Computed values

| formula | case | functional | remark | out-of-plane polarization at the film center normalized to the bulk value [%] |
|---|---|---|---|---|
| short-circuited Mo(110)/HfO2(001)/Mo(110) capacitor with a polar Pca2_1 film | 8 cation planes thick, bcc Mo strained to fit the film, abrupt single-domain model, polarization counted from cubic fluorite, with 1/2 O added and 1/2 H added for each outermost cation at its top interface, polarized away from the top interface | r2SCAN+rVV10 | not checked against measurements | 104 |